When PdPtGe2 (space group Pmc21) is calculated with MACE-MPA-0 (machine-learned potential), the bulk modulus B_0 is 128 GPa.
When TaCrP2 (space group Imm2) is calculated with PET-OMat-S (machine-learned potential), the bulk modulus B_0 is 159 GPa.
When an isolated sheet of Al2GeI2 (parallel bilayer, I-on-Ge stacking) is calculated with LDA, the workfunction is 4.81 eV.
When a sheet of Pt2STe is calculated with PET-OMat-S (machine-learned potential) (remark: doubtful: it includes the strain energy of another functional's geometry), the ΔH_f is -0.24 eV atom⁻¹.
We ran PBE on ordered Hf0.5Ti0.5Si0.5Ge0.5 (space group Pm) and found that its volume per atom is 16.7 Å3/atom.
When an isolated sheet of WS2 is calculated with PBE+D3(BJ), the ΔH_f is -0.85 eV atom⁻¹.
We ran PBE+D3(BJ) on an isolated sheet of WSeTe (two monolayers stacked with a 180° twist, selenium above tellurium) and found that its length of lattice vector a is 3.386 Å, its mean nearest-neighbour distance is 2.603 Å, its thickness t measured between outermost atomic centres is 10.78 Å and its centre-to-centre interlayer spacing is 7.266 Å.
We ran PET-OMat-S (machine-learned potential) on Zn2SeTe (space group P3m1) and found that its ΔH_f is -0.57 eV atom⁻¹.
We ran HSEsol on an isolated sheet of GaS and found that its computed minimum direct band gap is 3.647 eV.
We ran LDA on a sheet of Cr2Se2Te (two layers, turned 180°, Te over Cr) and found that its highest spin magnetic moment among all atomic sites is 3.136 Bohr magnetons and its adhesion energy between the two layers is 0.342 J/m^2.
We ran PBEsol on KLaHfSnO6 (space group P4mm) (1:1 superlattice) (remark: doubtful) and found that its hole effective mass m_h* harmonically averaged over directions is 1.931 m₀.
When NbWSe2S2 (space group P-6m2) (4:4 superlattice) is calculated with PBE+D3(BJ), the crystallographic density D_x is 7.176 g/cm3, the mean nearest-neighbour distance is 2.489 Å, the length of lattice vector a is 3.285 Å, the unit-cell edge length c is 24.70 Å, the mean separation ⟨d⟩ between selenium and its 3 closest neighbors is 2.559 Å and the mean separation ⟨d⟩ between sulfur and its 3 closest neighbors is 2.441 Å.
We ran PET-OMAD-S (machine-learned potential) on Cs2CdPbBr3Cl3 (space group R3m) (1 + 1 superlattice) and found that its ΔH_f is -1.46 eV atom⁻¹.
We ran PET-OMAD-S (machine-learned potential) on Au2CuPdIn3Sn (space group Pmm2) (3:3 superlattice) and found that its ΔH_f is -0.22 eV atom⁻¹.
We ran r²SCAN on ordered In0.5Al0.25Ga0.25Sb (space group Pm) (1:1 superlattice) and found that its mean separation ⟨d⟩ between gallium and its 4 closest neighbors is 2.705 Å and its mean separation ⟨d⟩ between aluminum and its 4 closest neighbors is 2.710 Å.
We ran PBEsol on WReP2 (space group Pmm2) and found that its ΔH_f is -0.32 eV atom⁻¹.
We ran r²SCAN on a sheet of TiSSe (two layers, parallel, Se over Ti) (remark: doubtful) and found that its workfunction is 5.63 eV.
When ordered BaTe0.25Se0.75 (space group Pm-3m) is calculated with PET-OMat-S (machine-learned potential), the volume per atom is 39.3 Å3/atom.
We ran MACE-MPA-0+D3(BJ) (machine-learned potential) on BaSrZrSnO6 (space group P4/mmm) (2:2 superlattice) and found that its elastic tensor component C44 is 75.05 GPa, its ν_H is 0.254, its isotropic aggregate V_P is 6.581 km/s, its transverse acoustic velocity v_T in polycrystalline form is 3.780 km/s and its Debye temperature from elastic wave velocities is 513.2 K.
When Si6GeCSn4 (space group Pmn21) (2:2 superlattice) is calculated with PET-OMAD-S (machine-learned potential), the G_H is 33.48 GPa and the Hill-averaged Young's modulus is 86.46 GPa.
We ran PBE+D3(BJ) on an isolated sheet of NbS2 (2L, parallel orientation, S eclipsing S) and found that its length of lattice vector a is 3.306 Å, its mean nearest-neighbour distance is 2.467 Å, its thickness t measured between outermost atomic centres is 9.492 Å and its centre-to-centre interlayer spacing is 6.354 Å.
When TiVSi2 (space group Immm) is calculated with r²SCAN, the ΔH_f is -0.42 eV atom⁻¹.
We ran PBEsol on PbHfN2 (space group Ima2) (remark: doubtful) and found that its hole effective mass m_h* harmonically averaged over directions is 1.152 m₀.
When ordered In0.5Al0.5N (space group I-42d) is calculated with PBE, the crystallographic density D_x is 5.409 g/cm3, the mean nearest-neighbour distance is 1.981 Å, the length of lattice vector a is 4.742 Å, the unit-cell edge length c is 9.276 Å and the mean separation ⟨d⟩ between indium and its 4 closest neighbors is 2.179 Å.
We ran r²SCAN on LaYO3 (space group P-3m1) (2 + 2 superlattice) and found that its volume per atom is 14.9 Å3/atom.
We ran PBE on CuAu-ordered Ga0.5In0.5P (space group P-4m2) and found that its volume per atom is 23.5 Å3/atom.
When TaV (space group Cmme) (2 + 2 superlattice) is calculated with PBE, the volume per atom is 16.0 Å3/atom.
We ran PBE on ordered Nb2Al0.5Ga0.5C (space group P-6m2) (3:3 superlattice) and found that its electronic DOS in a window of about ±0.4 eV centered on the Fermi energy is 0.398 states/eV per atom.
We ran HSE06@PBE on a sheet of InGaS2 (remark: doubtful) and found that its valence band maximum below the vacuum level is 6.73 eV.
We ran HSE06@PBE on a sheet of Sb2SeTe2 (two layers, parallel, Te over Te) (remark: doubtful) and found that its E_vac − E_CBM is 4.72 eV.
When Cs2AgAuO2 (space group C2/m) (1 + 1 superlattice) is calculated with PBEsol, the ΔH_f is -0.83 eV atom⁻¹.
We ran HSE03 on an isolated sheet of GeBi2SeTe3 (parallel bilayer, Se-on-Te stacking) (remark: doubtful: the step to a band edge, which was taken from another method's bands, may not hold here) and found that its workfunction is 4.07 eV.